First-principles data

crystal  space group  method  result
BiAu2Pd  Pmmn, #59  r²SCAN  interband ε2 (3 eV) 13; interband ε2 (5 eV) 6.4
Na3Y2AcS6  C2/m  r²SCAN  nearest neighbours (Y–S) 2.77 Å; nearest neighbours (Na–S) 2.85 Å; nearest neighbours (Ac–S) 2.95 Å
Ga3Na2Sb3  Pnma, #62  r2SCAN+rVV10 shifted to the HSE06 gap  refractive index at long wavelengths 3.75; electronic permittivity 14.0; refractive index at 589 nm 5.04; birefringence at long wavelengths 0.276; birefringence at 589 nm 0.205; onset of direct absorption at 1 per μm 1.15 eV
Au3La5  P6_3/mcm, #193  r²SCAN  reflectance (450 nm) 58 %; reflectance (550 nm) 67 %; reflectance (633 nm) 70 %; reflectance (650 nm) 70 %
Cu5Pd4Ti  P-1, #2  r²SCAN  mean interband ε2 from 800 to 2500 nm 42
C2H2Cu3I2N3  P2/c, #13  HSE  computed least direct gap 3.65 eV; computed band gap with spin-orbit coupling 3.50 eV; computed least direct gap with spin-orbit coupling 3.57 eV
C10H23N2O2PS2  P-1, #2  HSE  computed band gap 4.81 eV
Al2Cu2Bi2S3Cl8  P6_3/m, #176  r2SCAN+rVV10  elastic constant (C11) 71.0 GPa; elastic constant (C12) 37.1 GPa; elastic constant (C13) 11.3 GPa; elastic constant (C33) 29.1 GPa; elastic constant (C44) 7.9 GPa
AgCuSr2  Amm2, #38  r²SCAN  plasma frequency 4.31 eV; rms Fermi velocity 5.98 ×10⁵ m/s; resistivity times mean free path 17.1 ×10⁻¹⁶ Ω m²; lowest plasma frequency 3.61 eV; highest plasma frequency 5.07 eV; resistivity times mean free path along best axis 13.1 ×10⁻¹⁶ Ω m²
MnAu2  I4/mmm  r²SCAN  nearest neighbours (Mn–Au) 2.78 Å
Mn9NbHf2  R-3m, #166  r²SCAN  mean Bader charge (Hf) 1.25 e; mean Bader charge (Nb) 0.78 e; mean Bader charge (Mn) -0.36 e
La6P2Te3Se  C2/m, #12  r2SCAN+rVV10  mean Bader basin volume (La) 23.7 Å³; mean Bader basin volume (P) 32.9 Å³; mean Bader basin volume (Te) 42.0 Å³; mean Bader basin volume (Se) 33.5 Å³
Sr2PtHfO6  Fm-3m  r²SCAN  computed least direct gap 2.37 eV; computed band gap with spin-orbit coupling 2.26 eV
Al2MoO10Se2  Pnma, #62  r²SCAN  distance to the next valence band 0.00 eV
Fe14AlSi  P4/mmm  r²SCAN  nearest neighbours (Fe–Fe) 2.45 Å; nearest neighbours (Fe–Si) 2.48 Å; nearest neighbours (Fe–Al) 2.51 Å
Y2SbO2  I4/mmm, #139  r²SCAN  permittivity at 633 nm (ε1) 0.36; permittivity at 633 nm (ε2) 0.38
LaPd2Ga3  P6/mmm  r²SCAN  unscreened plasma energy of free electrons 5.74 eV; least unscreened plasma energy over polarisations 5.02 eV; lowest plasmon 13.71 eV; plasmonic quality −ε1/ε2 at 633 nm 0.58; sunlight absorbed by an opaque piece 38 %; daylight through a 10 nm film 35 %
Ni2Sb  P4/nmm  r²SCAN  states at Fermi level with spin-orbit coupling 0.69 per eV per atom
Y3Ca5Se8  R-3m, #166  r2SCAN+rVV10  field gradient Vzz (Y) -0.26 ×10²¹ V/m²; field gradient's asymmetry (Y) 0.16
SnV2C MAX phase  P6_3/mmc, #194  r²SCAN  elastic constant (C11) 244 GPa; elastic constant (C12) 92.2 GPa; elastic constant (C13) 81.3 GPa; elastic constant (C33) 243 GPa; elastic constant (C44) 87.3 GPa
WHf6Sb2  P-62m, #189  r²SCAN  interband ε2 (0.5 eV) 76; interband ε2 (0.75 eV) 40; interband ε2 (1 eV) 46; interband ε2 (1.25 eV) 32; interband ε2 (1.5 eV) 26; interband ε2 (2 eV) 20
Ir2YLa3  C2/m, #12  r²SCAN  volume 31.3 Å³/atom
Al4PtMg  Cmcm, #63  r²SCAN  mean Bader charge (Mg) 1.58 e; mean Bader charge (Pt) -4.44 e; mean Bader charge (Al) 0.71 e
GdCsSeS  P6_3mc, #186  r2SCAN+rVV10 shifted to the HSE06 gap  refractive index at 589 nm (across c) 2.42; refractive index at 589 nm (along c) 2.33